[r2SCAN meta-GGA] BiPb₂Te₄ in R3̄m: formation energy = -0.3 eV per atom
[r2SCAN meta-GGA] Ga₃Pt₂ in P3̄m1: formation energy = -0.6 eV per atom
[r2SCAN meta-GGA] Er₃Pt₂ in I4/mcm: formation energy = -1.2 eV per atom
[r²SCAN+rVV10] BrCdCl in Pnma: formation energy = -1.2 eV per atom